When La₃Co₂Al₃ [Cmcm] is calculated with r2SCAN, the formation enthalpy is -0.28 eV per atom.